Computed values

* MnTi2(PO4)3 [R-3c, rhombohedral]: r2SCAN+U Bader partial charge averaged over Mn sites 1.63 e, Bader partial charge averaged over Ti sites 2.35 e, Bader partial charge averaged over P sites 3.91 e, Bader partial charge averaged over O sites -1.50 e
* Sr5Rh2Ag2 [Cmce, orthorhombic]: r2SCAN Bader partial charge averaged over Sr sites 1.24 e, Bader partial charge averaged over Rh sites -1.83 e, Bader partial charge averaged over Ag sites -1.26 e
* Rh4Si5 [P21/m]: r2SCAN Bader partial charge averaged over Rh sites -1.02 e, Bader partial charge averaged over Si sites 0.81 e
* Li2Cu2ZrS4 [C2/m, monoclinic]: r2SCAN Bader partial charge averaged over Li sites 0.91 e, Bader partial charge averaged over Cu sites 0.46 e, Bader partial charge averaged over Zr sites 2.13 e, Bader partial charge averaged over S sites -1.21 e
* Ti5Fe4Ga [P4/mmm, tetragonal]: r2SCAN Bader partial charge averaged over Ti sites 1.20 e, Bader partial charge averaged over Fe sites -1.23 e, Bader partial charge averaged over Ga sites -1.07 e
* Ag6Au5Zn [C2/m, monoclinic]: r2SCAN Bader partial charge averaged over Ag sites 0.12 e, Bader partial charge averaged over Au sites -0.25 e, Bader partial charge averaged over Zn sites 0.56 e
* CaIrPtSi2 [I-4m2, tetragonal]: r2SCAN Bader partial charge averaged over Ca sites 1.40 e, Bader partial charge averaged over Ir sites -1.38 e, Bader partial charge averaged over Pt sites -1.36 e, Bader partial charge averaged over Si sites 0.67 e
* MgGaIO6 [P-31c, trigonal]: r2SCAN Bader partial charge averaged over Mg sites 1.79 e, Bader partial charge averaged over Ga sites 2.03 e, Bader partial charge averaged over I sites 3.67 e, Bader partial charge averaged over O sites -1.25 e
* Y2Ag2Te3S [Cm, monoclinic]: r2SCAN+rVV10 Bader partial charge averaged over Ag sites 0.16 e, Bader partial charge averaged over Y sites 1.91 e, Bader partial charge averaged over Te sites -0.96 e, Bader partial charge averaged over S sites -1.26 e
* K14Ba2O9 [P-3]: r2SCAN Bader partial charge averaged over K sites 0.78 e, Bader partial charge averaged over Ba sites 1.36 e, Bader partial charge averaged over O sites -1.51 e
* BP4S3Br3 [P21/m, monoclinic]: r2SCAN+rVV10 Bader partial charge averaged over B sites 1.45 e, Bader partial charge averaged over P sites 0.50 e, Bader partial charge averaged over S sites -0.61 e, Bader partial charge averaged over Br sites -0.54 e
* Ti3Zn2Al [P4/mmm, tetragonal]: r2SCAN Bader partial charge averaged over Ti sites 0.94 e, Bader partial charge averaged over Zn sites -1.00 e, Bader partial charge averaged over Al sites -0.81 e
* Ce2AgO2S2 [P-3m1]: r2SCAN Bader partial charge averaged over Ag sites 0.40 e, Bader partial charge averaged over Ce sites 2.14 e, Bader partial charge averaged over O sites -1.29 e, Bader partial charge averaged over S sites -1.05 e
* SrLaGe [Pnma, orthorhombic]: r2SCAN Bader partial charge averaged over Sr sites 1.25 e, Bader partial charge averaged over La sites 0.91 e, Bader partial charge averaged over Ge sites -2.17 e
* MgBr2·9H2O [C2/c, monoclinic]: r2SCAN+rVV10 Bader partial charge averaged over Mg sites 1.78 e, Bader partial charge averaged over O sites -1.28 e, Bader partial charge averaged over H sites 0.62 e, Bader partial charge averaged over Br sites -0.72 e
* Sr2Cu6Sb5 [I4/mmm, tetragonal]: r2SCAN Bader partial charge averaged over Sr sites 1.42 e, Bader partial charge averaged over Cu sites -0.01 e, Bader partial charge averaged over Sb sites -0.56 e
* Cr5MnRh6 [Cmmm]: r2SCAN Bader partial charge averaged over Cr sites 0.82 e, Bader partial charge averaged over Mn sites 0.69 e, Bader partial charge averaged over Rh sites -0.80 e
* Ca3Y2ScTe6 [C2/m, monoclinic]: r2SCAN+rVV10 Bader partial charge averaged over Ca sites 1.41 e, Bader partial charge averaged over Y sites 1.70 e, Bader partial charge averaged over Sc sites 1.55 e, Bader partial charge averaged over Te sites -1.53 e
* ScPd2Bi [Fm-3m, cubic]: r2SCAN Bader partial charge averaged over Sc sites 1.61 e, Bader partial charge averaged over Pd sites -0.80 e, Bader partial charge averaged over Bi sites -0.02 e
* Sr2MgReO6 [I4/m]: r2SCAN Bader partial charge averaged over Sr sites 1.64 e, Bader partial charge averaged over Mg sites 1.76 e, Bader partial charge averaged over Re sites 2.82 e, Bader partial charge averaged over O sites -1.31 e
* Cu6Ge5 [C2/c, monoclinic]: r2SCAN Bader partial charge averaged over Cu sites -0.03 e, Bader partial charge averaged over Ge sites 0.04 e
* NiInGe [F-43m, cubic]: r2SCAN Bader partial charge averaged over Ni sites -0.42 e, Bader partial charge averaged over In sites 0.59 e, Bader partial charge averaged over Ge sites -0.17 e
* RhAg7 [Fm-3m, cubic]: r2SCAN Bader partial charge averaged over Rh sites -0.26 e, Bader partial charge averaged over Ag sites 0.04 e
* Rb2PbHfTe4 [P2/m, monoclinic]: r2SCAN+rVV10 Bader partial charge averaged over Rb sites 0.77 e, Bader partial charge averaged over Pb sites 0.77 e, Bader partial charge averaged over Hf sites 1.89 e, Bader partial charge averaged over Te sites -1.05 e